Calculated properties

Crystal	Space group	Case	Functional	Remark	Result
loss of AsH3 from TiCl4(AsH3) to give TiCl4 in the gas phase	-	-	B2GP-PLYP-D3(BJ)//ωB97X-D3(BJ)	not checked against measurements	bond dissociation energy at 0 K 0.17 eV
NiSi2	Fm-3m	randomly placed B atoms on Si sites, 12.1 per 100 lattice sites, or 18% of the Si sites, atoms at rest, averaged over directions	LDA + Kubo-Greenwood on PBEsol geometries	not checked against measurements; over 15% unsure, as the sampled cells differ	residual resistivity 39.9 μΩ cm; residual resistivity per defect concentration 3.3 μΩ cm per % of sites
bare (110) face of molybdenum	-	reaction Hf(NMe2)4 → Hf(NMe2)3* + NMe2* (Hf(NMe2)4 = tetrakis(dimethylamido)hafnium) at a full inhibitor layer of pyridine (bound by pyridine → C5H4N* + ½ H2; 4.6 per nm²), less one molecule per cell,, surface cell area 1.54 nm², p = 10 Pa	transition-state theory on rev-vdW-DF2//r²SCAN+rVV10	not checked against measurements; with estimated vibrations	log10 of the net rate per site in s⁻¹, ignoring competing reactions (150 °C) -24.1; log10 of the net rate per site in s⁻¹, ignoring competing reactions (250 °C) -20.7; log10 of the net rate per site in s⁻¹, ignoring competing reactions (350 °C) -18.5
NH3(ads) on Al3Ti(110) with Al termination	-	-	optB88-vdW//rev-vdW-DF2	the same calculation in rev-vdW-DF2 missed its lab check on binding energies	harmonic free energy of adsorption at 10 Pa (200 °C) 0.25 eV; harmonic free energy of adsorption at 10 Pa (300 °C) 0.46 eV; harmonic free energy of adsorption at 10 Pa (400 °C) 0.67 eV
SbH(SH) + H channel of gas-phase SbH2(SH) dissociation	-	-	B2GP-PLYP-D3(BJ)//ωB97X-D3(BJ)	not checked against measurements	bond dissociation energy at 0 K 2.57 eV
α-quartz silica	-	Cu interstitial next to a B-for-Si substitution, charge -1, spin 1/2, about C2 symmetry, nucleus: Si with 4 O at 1.65 to 1.71 Å and 1 Cu at 2.34 Å, 2.34 Å from the atom with the most spin	PBEsol on HSE06 geometries	this charge is never the stable one	net spin on the atom (in its Voronoi cell) 0.186 electrons
a-SiO2 with OH:Si = 1:6 (Si36O75H6 cell)	-	one triplet O2 molecule, in the ring of 11 Si and 11 O atoms forming one cell's bottleneck, centred 1.69 Å from the nearest atom of the undisturbed network, closest approach 2.45 Å (O to O)	r²SCAN+rVV10	not checked against measurements; the glass is a bond-switching model; the search can miss sites where the gas takes an electron or reacts	barrier to permeation (highest point of the easiest path through the glass, relative to the free gas) 0.78 eV; barrier to diffusion (highest point of the easiest path through the glass, relative to the lowest site) 1.09 eV; zero-point correction to the barrier to permeation 0.05 eV
Ge(100)-(2×1), with one H on each dimer atom	-	gain peak (mostly the N-C stretch of CH2 bonded to C and N) in the infrared difference spectrum (after less before, reacting groups only, field normal to the surface, 20 cm-1 line width) of the step Ge-H* + Hf(NEtMe)4 → Ge-Hf(NEtMe)3* + HNEtMe, 1.3 nm² cell	r²SCAN+rVV10	not checked against measurements; this method's intensities are noisy on Si and Ge, and weak ones by twofold or more; the product may have lower forms	infrared intensity gained (per cell, as that of one line of the same height) 13 km/mol
W3Ni2N	No. 213	crystal structure from r2SCAN	LAK + Boltzmann transport with a constant mean free path	the same calculation in r2SCAN missed its lab check	apparent carrier density from the size of the mean Hall coefficient at 295 K 1.93 ×10²² cm⁻³; Hall mobility at 295 K per nm of mean free path 0.807 cm²/(V s)
gaseous ReO2F⁺	-	doublet, cation of: fluorodioxorhenium	ωB97X-D3(BJ)	-	Re-O distance (center to ligand) 1.650 Å; Re-F distance 1.801 Å; F-Re-O angle 118 degrees; O-Re-O angle 109 degrees
amorphous In-Ga-Zn oxide (In:Ga:Zn = 1:3:6)	-	O atom (bonded to 2 Ga and 2 Zn; 2.50 Å from the defect) at an O vacancy holding one H (charge -1; as H on metal; the missing O was bonded to 2 Ga and 2 Zn; nearest metals Ga at 1.8 Å, Ga at 2.2 Å, Zn at 2.4 Å, Zn at 2.6 Å and Zn at 2.9 Å)	HSE06 on r²SCAN geometries	such values missed their lab check; a learned potential made the glass; metals trap two of the electrons, and in HSE06 such forms are almost never as stable as charge +1	quadrupole coupling C_Q of ¹⁷O 2.54 MHz
SiGe (F-43m) with In on 6.25% of the Si sites (1.5×10²¹ cm⁻³)	-	ordered alloy, periodic array of neutral dopants, at the undoped r2SCAN lattice, no spin-orbit coupling	TASK on r²SCAN geometries	not checked against measurements	energy of the conduction valley at L relative to the band edge (undoped host) 0.541 eV
amorphous multicomponent oxide with In, Ga and Zn cations in a mole ratio of 4:2:3	-	O atom (bonded to 4 In; 3.16 Å from the defect) at interstitial H (charge -1; as H on metal; nearest metals In at 1.8 Å, In at 2.2 Å, Zn at 2.4 Å, In at 2.5 Å and In at 3.1 Å)	r2SCAN	not checked against measurements; a learned potential made the glass; usually not the lowest form at this charge; without the cell's charged background, about 0.2 eV higher per unit of positive charge; with the core hole its sign may differ	initial-state O 1s binding-energy shift (relative to its element's mean in the defect-free film) -0.02 eV; initial-state O 1s binding-energy shift (relative to the same atom without the defect) 0.08 eV
interstitial F in non-crystalline In-Ga oxide of metal ratio In:Ga = 1:2	-	fluoride site at q = -1, bond lengths F–Ga 2.00 Å and F–In 2.17 Å, EF at the CBM, referenced to ½F2	r2SCAN	a learned potential made the glass; not checked against measurements; one site in one model	formation energy (charge -1) -2.93 eV
gaseous GeMe3(OMe)	-	name: methoxytrimethylgermane	binary-encounter-Bethe (BEB) theory on Hartree-Fock orbitals with an ωB97M-V threshold	not checked against measurements	electron-impact ionization rate coefficient (Maxwellian electrons, kT = 2 eV) 2.9e-16 m³/s; electron-impact ionization rate coefficient (Maxwellian electrons, kT = 3 eV) 2.5e-15 m³/s; electron-impact ionization rate coefficient (Maxwellian electrons, kT = 5 eV) 1.8e-14 m³/s; electron-impact ionization rate coefficient (Maxwellian electrons, kT = 10 eV) 1e-13 m³/s
splitting of RuO3(OH)* into RuO3* and OH* on the RuAl(100) surface with aluminum as the outermost layer	-	-	harmonic transition-state theory on r²SCAN+rVV10//rev-vdW-DF2	the same calculation in rev-vdW-DF2 missed its lab check on barriers	log10 of the forward rate constant in s⁻¹ (200 °C) 8.1; log10 of the forward rate constant in s⁻¹ (300 °C) 9.0; log10 of the forward rate constant in s⁻¹ (400 °C) 9.6; log10 of the backward rate constant in s⁻¹ (300 °C, per site at unit coverages) 11.6
monoclinic zirconia	-	Ca-for-Zr substitution, spin-polarized, total moment 0 μB at charge state 0 and 1 μB at charge state -1	HISS	one charge is never the lowest (negative U); the carrier changes its orbital on the way; one vibration describes it poorly; from an extrapolated curve; such barriers missed their lab check, and real ones can be far lower	classical capture barrier from the configuration-coordinate curves (electron capture at charge 0) 0.05 eV; Marcus capture barrier (electron capture at charge 0) 0.00 eV
amorphous multicomponent oxide with In, Ga and Zn cations in a mole ratio of 3:1:2	-	In atom (bonded to 6 O at 2.07 to 2.24 Å), quenched structure 3, no defects	HSE06 on r²SCAN geometries	such values missed their lab check, which had only other elements; a learned potential made the glass	quadrupole coupling C_Q of ¹¹⁵In -169 MHz
PF3* on Rh(111)	-	-	detailed balance with unit sticking on RPBE//rev-vdW-DF2	the same calculation in rev-vdW-DF2 missed its lab check on binding energies	log10 of the desorption rate constant in s⁻¹ (200 °C) 4.7; log10 of the desorption rate constant in s⁻¹ (300 °C) 6.8; log10 of the desorption rate constant in s⁻¹ (400 °C) 8.1
amorphous multicomponent oxide with In, Ga and Zn cations in a mole ratio of 2:1:2	-	Zn atom (bonded to 4 O; 3.99 Å from the defect) at interstitial H (charge +1; as a hydroxyl; nearest metals Ga at 2.3 Å, Zn at 2.5 Å, In at 2.5 Å, Ga at 2.6 Å and Zn at 2.9 Å)	HSE06 on r²SCAN geometries	such values missed their lab check; a learned potential made the glass	quadrupole coupling C_Q of ⁶⁷Zn 9.8 MHz
amorphous multicomponent oxide with In, Ga and Zn cations in a mole ratio of 2:3:1	-	Ga atom (bonded to 4 O and 1 H; to 5 O without the defect; 1.87 Å from the defect) at an O vacancy holding one H (charge +1; as H on metal; the missing O was bonded to 1 In, 2 Ga and 1 Zn; nearest metals Ga at 2.0 Å, Ga at 2.2 Å, Zn at 2.2 Å, In at 2.6 Å and Ga at 2.9 Å)	r2SCAN	such values missed their lab check; a learned potential made the glass; includes a lasting rearrangement of the glass	quadrupole coupling C_Q of ⁷¹Ga -12.2 MHz; field-gradient asymmetry η 0.85
alpha-alumina	No. 167	N-for-O substitution	r2SCAN	this charge state isn't settled	distance from the N atom to its nearest neighbour, O (charge +5) 1.28 Å; displacement of the N atom from the lattice site (charge +5) 1.49 Å; distance from the N atom to its nearest neighbour, O (charge +4) 1.37 Å; displacement of the N atom from the lattice site (charge +4) 1.50 Å; distance from the N atom to its nearest neighbour, Al (charge +1) 1.93 Å; displacement of the N atom from the lattice site (charge +1) 0.17 Å
gaseous MgH2	-	name: magnesium dihydride	ωB97M-V//ωB97X-D3(BJ)	not checked against measurements	vertical ionization energy 9.84 eV; adiabatic ionization energy (the cation is in loosely held pieces) 7.46 eV
solid Sn(C8H4F13S)4 (C8H4F13S has SMILES FC(F)(F)C(F)(F)C(F)(F)C(F)(F)C(F)(F)C(F)(F)CC[S-])	-	molecular solid, C2/c, 2 f.u. per primitive cell	PBE0-D4//rev-vdW-DF2	the same calculation in rev-vdW-DF2 missed its lab check on differences between like compounds	static sublimation energy (no vibrations) 207.9 kJ/mol; sublimation enthalpy at 298 K (estimated as the static energy minus 2RT) 202.9 kJ/mol; D4 dispersion part of the static sublimation energy 231.6 kJ/mol